| Formula | System | Method | Remark | Reaction energy from the separated reactants to the adsorbed products [eV] |
|---|---|---|---|---|
| bare Ru(0001) slab | reaction TiBr4 → TiBr3* + Br*, 1.01 nm² cell | r²SCAN+rVV10 | not checked against measurements; other bonds change too | -4.65 |